r2SCAN+rVV10//rev-vdW-DF2 run on the reaction AlF* → Al* + F* on Al-terminated NiAl(100) (remark: the same calculation in rev-vdW-DF2 missed its lab check) finished: activation energy (Ea) relative to the adsorbed reactant state = 0.63 eV, energy of the activated complex relative to the reactant in the gas phase = -2.25 eV
optB88-vdW//rev-vdW-DF2 run on surface reaction AlH(CH3)* → AlH* + CH3* on θ-phase CuAl2(101) (Al/Cu termination) (remark: the same calculation in rev-vdW-DF2 missed its lab check) finished: activation energy (Ea) relative to the adsorbed reactant state = 0.77 eV